First-principles data

| Crystal | Symmetry | Functional | Result |
|---|---|---|---|
| KAlP₂S₆ | No. 43 | r2SCAN+rVV10 | minimum P–S interatomic distance 2.02 angstrom; minimum Al–S interatomic distance 2.39 angstrom; minimum K–S interatomic distance 3.06 angstrom |
| Y₄CoRh₃ | No. 123 | r2SCAN meta-GGA | minimum Y–Co interatomic distance 2.94 angstrom; minimum Y–Rh interatomic distance 2.95 angstrom |
| Zr₂TiNi₂Pd₂As₄ | No. 6 | r2SCAN meta-GGA | minimum Ni–As interatomic distance 2.31 angstrom; minimum Pd–As interatomic distance 2.52 angstrom; minimum Ti–As interatomic distance 2.65 angstrom; minimum Zr–As interatomic distance 2.67 angstrom |
| Sc2Cu2Bi | P4/mbm | r2SCAN meta-GGA | shortest Cu–Cu distance 2.39 angstrom; minimum Cu–Bi interatomic distance 2.78 angstrom; minimum Sc–Cu interatomic distance 2.80 angstrom |
| C₁₀H₁₇NO₃S | No. 2 | r2SCAN+rVV10 | minimum H–N interatomic distance 1.03 angstrom; minimum C–H interatomic distance 1.08 angstrom; shortest C–C distance 1.39 angstrom; minimum O–S interatomic distance 1.46 angstrom |
| LaZn₂Si₂ | No. 139 | r2SCAN meta-GGA | shortest Si–Si distance 2.43 angstrom; minimum Zn–Si interatomic distance 2.54 angstrom; minimum La–Si interatomic distance 3.21 angstrom |
| PtPTe | No. 60 | r2SCAN+rVV10 | shortest P–P distance 2.21 angstrom; minimum Pt–P interatomic distance 2.31 angstrom; minimum P–Te interatomic distance 2.51 angstrom |
| TiRuAs | P-62m | r2SCAN meta-GGA | minimum Ru–As interatomic distance 2.45 angstrom; minimum Ti–As interatomic distance 2.68 angstrom |